| Crystal | Space group | Functional | Reflectance at 450 nm [%] | Reflectance at 550 nm [%] | Reflectance at 633 nm [%] | Reflectance at 650 nm [%] |
|---|---|---|---|---|---|---|
| YNi$_{2}$RhGa$_{4}$ | R-3m | r²SCAN | 48 | 48 | 51 | 52 |
| Y$_{3}$Ni$_{4}$Zn$_{7}$ | C2/m | r²SCAN | 60 | 59 | 61 | 62 |
| Rh2Zn | Cm | r²SCAN | 66 | 69 | 70 | 71 |
| Ca$_{6}$Ir$_{5}$Al$_{7}$ | P6$_{3}$/mcm | r²SCAN | 48 | 45 | 49 | 50 |
| La$_{3}$Sb$_{2}$Te | P-3m1 | r2SCAN+rVV10 | 35 | 35 | 33 | 33 |
| Ca$_{2}$Pd$_{4}$AgSn$_{3}$ | P-4m2 | r²SCAN | 46 | 61 | 69 | 70 |
| MgPtGa$_{6}$ | C2/m | r²SCAN | 71 | 70 | 70 | 70 |
| TaV$_{5}$Mo$_{2}$ | I4/mmm | r²SCAN | 53 | 58 | 58 | 58 |
| RbAg$_{2}$(CO$_{3}$)$_{2}$ | P-1 | r²SCAN | 6 | 5 | 6 | 6 |
| TiCrAl$_{6}$ | P4/mmm | r²SCAN | 54 | 59 | 57 | 57 |
| Ti$_{8}$Pd$_{3}$Ag | P4/mmm | r²SCAN | 59 | 61 | 62 | 62 |
| Mn$_{2}$Fe$_{3}$Ge | I4$_{1}$/amd | r²SCAN | 56 | 60 | 62 | 62 |